Crystal & Symmetry & Method & Heat of formation [eV per atom] \\
\hline
La-Lu-Sc-Cd compound LaLuScCd$_{3}$ & I4/mmm & DFT (r2SCAN) & -0.33 \\